a-InGaZnO4 at a low density of 5.53 g/cm³, H atom (neighbours Ga at 1.58 Å (which has 3 O), In at 2.28 Å (5 O); nearest O at 2.66 and 2.66 Å) at an O vacancy holding two H (charge 0; as two H on metals; the missing O was bonded to 1 In and 2 Ga; nearest metals Ga at 1.6 Å, In at 2.2 Å, Ga at 2.5 Å, Zn at 2.9 Å and Ga at 3.6 Å) by HSE06 on r2SCAN geometries (remark: such values missed their lab check, which had only other elements; a learned potential made the glass) => ²H quadrupolar coupling constant (C_Q) 0.071 MHz, quadrupolar asymmetry 0.17
beta-Ga2O3 [C2/m], interstitial O, charge -1, spin 1/2, about Ci symmetry, nucleus: Ga with 6 O at 1.87 to 2.11 Å, 3.43 Å from the atom with the most spin, mean of 2 alike by PBEsol on HSE06 geometries (remark: this charge is never the stable one) => ⁶⁹Ga nuclear quadrupole coupling eQV_zz/h -19.8 MHz, atomic spin population (Voronoi partitioning) 0.000 electrons
reaction Ru(tmm)(CO)3* → Ru(tmm)(CO)2* + CO* on Ru(10-11), tmm: trimethylenemethane by optB88-vdW//rev-vdW-DF2 (remark: this method puts whole depositions too far uphill) => surface reaction energy ΔE, each adsorbate in its own cell -0.88 eV
diamond cubic Si [Fd-3m], Ge on Si's site next to Se on Si's site, charge 0, atom: Se with 3 Si at 2.49 to 2.53 Å and 1 Ge at 2.68 Å, part of the defect by HSE06 ΔSCF on r2SCAN geometries (remark: such values missed their lab check, which had only other elements; one k-point can split like atoms by about 0.3 eV; less sure, as charge may have moved towards the hole) => ΔEB(Se 3d) relative to Se_Si (q = 0) -0.09 eV
reaction Ti(C6H6)* → Ti* + C6H6* on Si-terminated C49-TiSi2(021) (axes a < c < b) by r2SCAN+rVV10//rev-vdW-DF2 (remark: the same calculation in rev-vdW-DF2 missed its lab check; only an estimate, as no saddle converged) => forward activation barrier from the adsorbed reactant 2.30 eV
adlayer of EtCp on Si-terminated NiSi2(111), 1.15 nm² cell by RPBE//rev-vdW-DF2 (remark: not checked against measurements) => average formation energy per adsorbate at a coverage of 0.9 nm⁻², relative to gas-phase CH4 and H2 8.25 eV, average formation energy per adsorbate at a coverage of 1.7 nm⁻², relative to gas-phase CH4 and H2 8.39 eV, average formation energy per adsorbate at a coverage of 2.6 nm⁻², relative to gas-phase CH4 and H2 8.30 eV, average formation energy per adsorbate at a coverage of 3.5 nm⁻², relative to gas-phase CH4 and H2 8.56 eV, average formation energy per adsorbate at a coverage of 4.3 nm⁻², relative to gas-phase CH4 and H2 8.83 eV, average formation energy per adsorbate at a coverage of 5.2 nm⁻², relative to gas-phase CH4 and H2 9.46 eV
amorphous SiO2 bearing 4.1 OH groups per square nanometer, C atom (in a molecule with no bond to the surface; bonded to H, 2 C and Ru; one of 5 alike) of intact adsorbed (2,4-dimethylpentadienyl)(ethylcyclopentadienyl)ruthenium, coverage 0.69 per nm² by r2SCAN+rVV10 (remark: one small patch, and a learned potential made the glass; the surface is metastable, as it has a lower form) => C-H bond distance 1.08 Å, min. C-C bond distance 1.42 Å, d_max(C–C) 1.43 Å, C-Ru bond distance 2.21 Å, vertical distance above the highest heavy atom of the adsorbate-free surface -0.5 Å
Br2/monolayer MoS2, freestanding, coverage 0.72 per nm², intact by RPBE-D3//r2SCAN+rVV10 (remark: not checked against measurements) => energy of adsorption, negative when adsorption is favorable -0.36 eV
a-InGaZnO (In:Ga:Zn = 2:2:1), O atom (bonded to 4 In; 2.94 Å from the defect) at interstitial H (charge +1; as a hydroxyl; nearest metals In at 2.6 Å, Ga at 2.6 Å, In at 2.7 Å, Ga at 2.7 Å and Ga at 3.0 Å) by LAK on r2SCAN geometries (remark: such values missed their lab check; a learned potential made the glass) => ¹⁷O quadrupolar coupling constant C_Q 3.01 MHz
Al(Me-amd) adsorbed on Al/Ni-terminated NiAl(110), Me-amd: N,N'-dimethylacetamidinate by rev-vdW-DF2 => closest Al(ads)–Ni(surf) contact 2.39 Å, shortest Al-Al bond length at the adsorbate/surface interface 2.85 Å, longest Al-N bond length in the adsorbate 1.94 Å, longest C-N bond length in the adsorbate 1.45 Å, intramolecular Al–C bond length of the adsorbed species 2.36 Å, d(C–C) in the adsorbate 1.49 Å
oxidation by aqueous H2O2 of the Ge–H bond in SiGe modeled as a GeH(SiH3)2–H cluster, 3 further explicit waters, etchant at 1 mol/L, one-step oxidation by ωB97M-V/SMD//B3LYP-D4 (remark: this method missed its lab check) => G(reactant complex) − G(separated reactants) at 25 °C 29.4 kJ mol⁻¹, product-complex free energy at 25 °C, referenced to the free reactants -328.9 kJ mol⁻¹
near-interface oxygen vacancy in a-Al2O3/a-In3GaZn2O8, 0.6 Å into the amorphous In3GaZn2O8 from interface 2, at a site bonded to 1 Al + 1 Ga + 1 In by HSE06 (remark: one site in one model; one charge is only metastable; the glass itself may hold the carrier; not converged with the cell's size; a lower structure may be missing; this method missed its lab check; includes rebonding) => mass-weighted distortion ΔQ (+2/0) 21.7 amu^½ Å
Al(CH3)2I/Al3Ta(110) (Al-terminated) by r2SCAN+rVV10//rev-vdW-DF2 (remark: the same calculation in rev-vdW-DF2 missed its lab check; some starts fell apart, so it may be short-lived) => Ead (negative = bound) -1.78 eV, formation energy relative to Al(s), CH4(g), HI(g) and H2(g) -1.45 eV
gaseous Ga(py)I3, from the crystal with space group P-1, 2 formula units per primitive cell by rev-vdW-DF2 => permanent dipole moment 8.47 D, lowest vibrational frequency in the harmonic approximation 3 cm⁻¹, mean distance between bonded gallium and iodine atoms 2.538 Å, mean distance between bonded gallium and nitrogen atoms 2.081 Å
Rh(111) with a terrace Cl density of 6.0 per nm², etch step *RhCl + *Cl → RhCl2(g) (the Rh is an adatom, and takes Cl from the terrace), 0.99 nm² cell by rev-vdW-DF2//r2SCAN+rVV10 (remark: not checked against measurements; another form of the site takes a further ligand with no barrier; its electronic state is in doubt; other bonds change too; r2SCAN+rVV10's magnetism here may be an artefact) => reaction energy to the adsorbed products, before desorption -0.09 eV
hydroxylated monoclinic ZrO2(-111) with 4.5×10¹⁴ cm⁻² bridging OH groups, reaction O-H* + SiH(NMe2)3 → O-SiH(NMe2)2* + HNMe2 (first ligand exchange), 1.33 nm² cell by r2SCAN+rVV10 => ZPE(TS) − ZPE(separated reactants) 0.06 eV, ZPE correction to the reaction energy, separated reactants → separated products -0.01 eV
LuAlB4 [Pbam], r2SCAN structure, axes c < a < b by r2SCAN + Boltzmann transport with a constant mean free path (remark: not checked against measurements) => Δρ⊥/ρ0 (orbital, averaged over three axes, Bλ = 100 T·nm) 4.2 %, Δρ⊥/ρ0 (orbital, averaged over three axes, Bλ = 1000 T·nm) 67 %, relative resistivity change from orbital motion in a longitudinal magnetic field, averaged over three axes at Bℓ = 100 T nm 2.1 %, relative resistivity change from orbital motion in a longitudinal magnetic field, averaged over three axes at Bℓ = 1000 T nm 23 %
gaseous GeCl4⁻, doublet, anion of: germanium tetrachloride by ωB97X-D3(BJ) => Hirshfeld charge on Ge 0.23 e, lowest net atomic charge on Cl from Hirshfeld population analysis -0.35 e, highest q_Hirshfeld among the Cl atoms -0.26 e, integrated spin density on the Ge atom (Hirshfeld partitioning) 0.39, minimum stockholder (Hirshfeld) spin population at an individual Cl atom 0.07, maximum Hirshfeld atomic spin population for Cl 0.23
fluorinated bixbyite Y2O3(111), with 9.3 F per nm², surface Y atom (bonded to 4 O and 3 F; 1.3 Å below the surface's top heavy atom; one of 8 alike) by r2SCAN ΔSCF on r2SCAN+rVV10 geometries (remark: its lab check passed, but had no case like this; one of several forms of this termination; less sure for a transition metal in a compound) => yttrium 3d5/2 core-electron binding energy shift (ΔCEBE) from the same level in the substrate 1.19 eV, ΔBE_initial(Y 3d5/2) vs. substrate peak 1.05 eV, final-state (screening) contribution to the Y 3d5/2 binding energy shift from the substrate line 0.14 eV
HZO (HfZrO4) [Pc, monoclinic], arsenic diffusing interstitially, an ordered alloy, path: the lowest for long-range travel along one line, charge -1 by r²SCAN (remark: a rival form or path lies close; not checked against measurements) => ΔP_min, lowest principal value of the transition-state elastic dipole tensor less the orientational average of the ground-state one (P > 0 for expansion) -18.1 eV, intermediate principal value of the saddle-point elastic dipole tensor relative to the orientation-averaged ground state (positive = expansive) -1.6 eV, max. principal value of the migration dipole tensor, transition state minus orientational average of the ground state (> 0 for expansion) 7.1 eV
fluorinated monoclinic HfO2(-111), with 18.3 F per nm², O atom (bonded to Mo) of intact adsorbed MoO2Cl2, coverage 0.76 per nm² by r2SCAN on r2SCAN+rVV10 geometries (remark: the surface is metastable, as it has a lower form; a bond of the surface opens) => ground-state Bader charge of O -0.67 e, Bader charge on O in the core-hole state, including the charge of the hole -0.45 e, adsorbate Bader electron gain in the core-hole state (overstates charge transfer) 0.14
gaseous ZrBr3⁺, singlet, cation of: zirconium tribromide by ωB97X-D3(BJ) => energy of zero-point vibrations 0.079 eV
gas-phase dissociative electron attachment e⁻ + GeMe2(NH2)2 → GeMe(NH2)2⁻ + CH3 by CCSD(T)//ωB97X-D3(BJ) (remark: not checked against measurements) => 0 K thermochemical limit for the reaction 1.96 eV
wurtzite-structure AlN containing 25 at.% strontium and 25 at.% titanium relative to total cations, stress-free, one quasi-random Al24Sr12Ti12N48 cell by r²SCAN => vL along c at constant D 7.35 km s⁻¹